We ran SevenNet-0 (machine-learned potential) on Rh3As2 (space group P-3m1) (remark: doubtful: the cell is unstable against strain in DFT) and found that its bulk modulus is 175 GPa.

We ran r2SCAN meta-GGA on Mo2Cr3Fe (space group R-3m) (at 4 GPa) (remark: without LO-TO splitting) and found that its top optical phonon is 392 cm-1.

When trigonal zirconium tantalum niobium nitride ZrTaNb2N4 (space group P3m1, #156) is calculated with MACE-MPA-0 (machine-learned potential), the energy of formation is -1.25 eV/atom.

When cubic tantalum vanadium carbide TaV3C4 (space group Pm-3m, #221) is calculated with DFT-LDA, the volume is 9.2 Å³/atom.

We ran r2SCAN meta-GGA on NiAl4 (space group R-3m) (on the lattice of AgAl4) (remark: without LO-TO splitting) and found that its top optical phonon is 277 cm-1.

When tetragonal Y2SbSe (space group P4/mmm, #123) is calculated with r2SCAN meta-GGA (remark: without LO-TO splitting), the top optical phonon is 207 cm-1.

When rhombohedral Sr-Au-Pb compound Sr2Au3Pb (space group R-3m, #166) is calculated with r2SCAN meta-GGA (remark: without LO-TO splitting), the top optical phonon is 137 cm-1.

We ran r2SCAN+D3(BJ) on tetragonal barium yttrium sulfide Ba3Y2S6 (space group I4/mmm, #139) and found that its calculated smallest direct gap is 1.987 eV.

When monoclinic Al3GaSiO8 (space group Cm, #8) is calculated with r2SCAN meta-GGA, the density is 4.001 g/cm³, the mean distance to the nearest neighbour is 1.767 Å, the lattice constant a is 11.95 Å, the lattice constant b is 2.880 Å, the lattice constant c is 9.108 Å and the β of the conventional cell is 125.7 °.

We ran vdW-DF2 on NiAs-type titanium monosulfide (ε_[1-100] = -1.2%, uniaxial) and found that its density of states within about 0.2 eV of the Fermi level is 0.826 states/eV per atom, its mean Fermi velocity is 2.350 10⁵ m/s, its energy relative to the unstrained cell is 0.684 meV/atom and its uniaxial stress, positive in tension is -1.296 GPa.

We ran HSEsol on rhombohedral Ge2Bi2Te5 (space group R3m, #160) and found that its calculated band gap is 0.43 eV.

We ran PET-OMAD-S (machine-learned potential) on Hf3SnO8 (space group P-43m) and found that its volume is 10.9 Å³/atom.

We ran PET-MAD-S 1.6 (machine-learned potential) on tetragonal Ta-Pt compound Ta7Pt (space group I4/mmm, #139) (ε_[100] = -1%, uniaxial) (remark: without LO-TO splitting) and found that its top optical phonon is 169 cm-1.

When NbTiCN (space group R3m) (at 7.5 GPa) is calculated with r2SCAN meta-GGA, the density of states within about 0.2 eV of the Fermi level is 0.329 states/eV per atom and the mean Fermi velocity is 6.603 10⁵ m/s.

We ran MS1 on cubic Lu-Au compound LuAu5 (space group F-43m, #216) and found that its density of states within about 0.2 eV of the Fermi level is 0.459 states/eV per atom.

We ran DFT-LDA on trigonal Na2TiCl6 (sodium hexachlorotitanate) (space group P-3m1, #164) and found that its hole mass (harmonic mean over directions) is 1.239 m_e.

We ran optB88-vdW on tetragonal Nb-Au compound Nb7Au (space group P4/mmm, #123) (remark: doubtful: the average over energy may be far from the value at the Fermi level itself, and can even change the other way) and found that its density of states within about 0.2 eV of the Fermi level is 0.937 states/eV per atom.

We ran r2SCAN meta-GGA on SrAgSi3 (space group I4mm) and found that its phonon-limited resistivity at 300 K is 25.2 μΩ cm.

When rhombohedral cesium lanthanum selenide CsLaSe2 (space group R-3m, #166) is calculated with DFT (PBEsol), the energy of formation is -1.79 eV/atom.

We ran SevenNet-l3i5 (machine-learned potential) on orthorhombic InGa3PSb2As (space group Pmm2, #25) (ε_[001] = -2%, uniaxial) (remark: without LO-TO splitting) and found that its top optical phonon is 319 cm-1.

We ran r2SCANh on triclinic Sc2TeSe3 (space group P1, #1) and found that its calculated smallest direct gap is 1.239 eV.

We ran r2SCAN meta-GGA on tetragonal Pb4CGe3 (space group P-4m2, #115) (biaxially strained by +1.5% in the (001) plane) and found that its lowest optical phonon at the zone centre (negative if imaginary) is 28.67 cm⁻¹.

When triclinic TeSe3O (space group P1, #1) is calculated with AM05, the calculated smallest direct gap is 1.539 eV.

When trigonal Ga2BSb3 (space group P3m1, #156) is calculated with DFT (PBEsol), the elastic constant C33 is 139.4 GPa, the elastic constant C44 is 34.34 GPa, the Poisson's ratio (Hill average) is 0.248, the Vickers hardness (empirical estimate) is 5.687 GPa, the longitudinal speed of sound in a polycrystal is 4.428 km/s and the transverse speed of sound in a polycrystal is 2.563 km/s.